First-principles data

Formula & Symmetry & Case & Method & Remark & Result \\
\hline
monoclinic HfO2 & P21/c, #14 & copper–lanthanum defect pair (Cu_i–La_Hf), N↑ − N↓ equivalent to 1 μB at q = +1 and 0 μB at q = 0 & HISS & the host also self-traps holes; such values missed their lab check & vertical transition energy for radiative hole capture, initial charge state 0 1.26 eV; Franck-Condon photoionization energy for hole release from charge +1 4.76 eV \\
MoSi2(110) surface step COH(a) → CO(a) + H(a) (tetragonal phase, Mo/Si-terminated) & - & - & harmonic transition-state theory on optB88-vdW//rev-vdW-DF2 & the same calculation in rev-vdW-DF2 missed its lab check on barriers & decadic logarithm of the forward rate coefficient in s⁻¹ at 200 °C 4.4; decadic logarithm of the forward rate coefficient in s⁻¹ at 300 °C 5.9; decadic logarithm of the forward rate coefficient in s⁻¹ at 400 °C 6.9; log10(k_rev/s⁻¹) at 300 °C, per site at unit coverages -3.9 \\
Mg (0001) & P63/mmc, #194 & outermost Mg atom of a relaxed 1×1 slab, thickness 15.4 Å, interlayer spacing 2.57 Å at the cleavage plane & r2SCAN & - & out-of-plane displacement Δz from the bulk site (positive outward) 0.03 angstrom; displacement parallel to the surface from the ideal bulk site 0.00 angstrom; shortest Mg-Mg interatomic distance 3.175 angstrom \\
reaction of Rh(C5H7O2)(cod) with SiH2I2 in the gas phase to give Rh(cod)I and SiH2IOC(CH3)(CHC(CH3)(O)) & - & acac: acetylacetonate, cod: 1,5-cyclooctadiene & ωB97X-D3(BJ) & - & r_Rh–I (new bond in product 1) 2.56 angstrom; Mayer bond index for the Rh-I bond formed in the first product 0.90; partial atomic charge (Hirshfeld) on Rh in product 1 0.31 e; new Si–O bond length in the second product 1.72 angstrom; Mayer bond order (MBO) of the newly formed Si–O bond in the second product 1.44; Hirshfeld charge on Si in the second product 0.33 e \\
amorphous Ga-Zn oxide (Ga:Zn = 5:1) & - & Ga atom (bonded to 4 O; 2.54 Å from the defect) at two interstitial H from a split H2 (charge 0; as one H on metal and a hydroxyl; the metals nearest to either H are Ga at 1.6 Å, Ga at 2.4 Å, Ga at 2.5 Å, Zn at 2.8 Å and Ga at 3.0 Å) & r2SCAN & such values missed their lab check; a learned potential made the glass & C_Q(⁷¹Ga) 19.3 MHz; asymmetry parameter of the nuclear quadrupole interaction 0.31 \\
Zn_6/1T-SnS2 (monolayer) & - & non-reacted adsorption configuration & PBEsol & the same calculation in r2SCAN+rVV10 missed its lab check; the flat form isn't level & E(heaped or upright) − E(flat-lying) -0.08 eV \\
Pd3Be & Cmcm & averaged over orientations, single crystal with fully diffuse surfaces & PBEsol + a Boltzmann size-effect model & not checked against measurements; its bulk resistivity comes from a calculation that missed its lab check & 295 K resistivity of a 5 nm-thick film 19.1 μΩ·cm; 295 K resistivity of a 10 nm-thick film 13.4 μΩ·cm; 295 K resistivity of a 20 nm-thick film 10.3 μΩ·cm; 295 K resistivity of a 50 nm-thick film 8.35 μΩ·cm \\
gaseous SiCl2(NiPr2) & - & name: dichloro(diisopropylamido)silicon & G0W0@ωB97X-D3(BJ)//ωB97X-D3(BJ) & not checked against measurements & electron binding energy of occupied level 13, numbered downward from the highest with degenerate levels taken together 13.6 eV; electron binding energy of occupied level 14, numbered downward from the highest with degenerate levels taken together 13.9 eV; electron binding energy of occupied level 15, numbered downward from the highest with degenerate levels taken together 14.0 eV; electron binding energy of occupied level 16, numbered downward from the highest with degenerate levels taken together 14.5 eV; electron binding energy of occupied level 17, numbered downward from the highest with degenerate levels taken together 14.8 eV; electron binding energy of occupied level 18, numbered downward from the highest with degenerate levels taken together 15.2 eV \\
Cu at the coincidence boundary between W (001) and TiN (001) & - & areal solute density 1/0.80 nm⁻², commensurate 8:9 surface cells, θ = 45°, ε(TiN) = -0.2%, -0.2% & PBEsol & not checked against measurements; an idealized interface, with no sites tried inside the TiN & segregation energy at the preferred site with respect to the substitutional position in bulk W (negative = exothermic) -2.36 eV \\
monoclinic ZrO2 & P21/c, #14 & vacancy–scandium defect pair (V_O–Sc_Zr), charge +2, spin 1/2, on the O site with 3 Zr at a mean 2.09 Å, about C1 symmetry, nucleus: O with 2 Zr at 2.05 to 2.18 Å and 1 Sc at 2.11 Å, 2.51 Å from the atom with the most spin & DD-PBE0 on HSE06 geometries & - & isotropic part of the ¹⁷O hyperfine tensor -23.2 MHz; ¹⁷O anisotropic HFCC A_aniso (A∥ = A_iso + 2A_aniso) -21.4 MHz; nuclear quadrupole coupling constant of ¹⁷O 1.86 MHz; atomic spin population (Voronoi partitioning) 0.128 electrons \\
CH3CH2I(a) → CH3CHI(a) + H(a) on Ru(0001) precovered with 0.6 p-cymene/nm² & - & 1.59 nm² cell, cymene: p-cymene & rev-vdW-DF2 & not checked against measurements & energy change of the surface reaction, each species adsorbed on its own 1.50 eV \\
4H-SiC(0001) with one OH on every top-layer Si atom & - & ordered monolayer of the silanetriol C11H27NO3Si (O-H* + R-Si(OH)3 → O-Si(OH)2R* + H2O, R = 11-aminoundecyl), molecular coverage 4.07 nm⁻², 1 per periodic cell & rev-vdW-DF2 & this kind of calculation missed its lab check; on the hexagonally stacked one of this polytype's two terraces; such changes were mostly too negative; the silanes aren't cross-linked; the uncoated slab has two close forms, which differ in work function & ΔΦ (vacuum level shift, no band bending) -0.26 eV \\